Formula & Symmetry & Case & Method & Result \\
\hline
BaO6Br2 & C2/c & neutral O vacancy (site 1 of 3), 36-atom cell, from the pure elements & r²SCAN & formation enthalpy 0.73 eV \\
YGe(100) surface & Pnma & 11.8 Å slab & PBEsol & workfunction 2.47 eV \\
Hf$_{4}$S$_{4}$SeTe$_{3}$ & P3m1 & - & HSE06+D3(BJ) & DOS near E$_{F}$ (about ±0.4 eV) 0.178 states/eV per atom \\
GeI$_{2}$ & P6$_{3}$mc & nanosheet, 2 monolayers & r²SCAN+rVV10 & electron affinity 3.65 eV \\
ordered Ba$_{0.25}$Sr$_{0.75}$S(110) surface & P4/mmm & 15.2 Å slab & BEEF-vdW & E$_{vac}$ − E$_{VBM}$ 4.61 eV \\
Ti$_{3}$Pd$_{3}$Si$_{2}$Ge & P$\bar{6}$ & - & PET-MAD-S 1.6 (machine-learned potential) & transverse wave speed c$_{T}$ in a polycrystalline solid 3.323 km s⁻¹; θ$_{D}$ from elastic constants 447.8 K \\
Zr4CO & Pnc2 & neutral Zr vacancy (next to 1 C and 2 O), 24-atom cell & r²SCAN & DOS near E$_{F}$ (about ±0.4 eV) 0.670 states/eV per atom \\
potarite (PdHg) & P4/mmm & point defect Au$_{Pd}$, doped with 25% gold & r²SCAN & doped-site bond distance d$_{avg}$, averaged over the 12 nearest neighbours 2.952 Å; ΔV/V (per-atom volumes) 2.757 % \\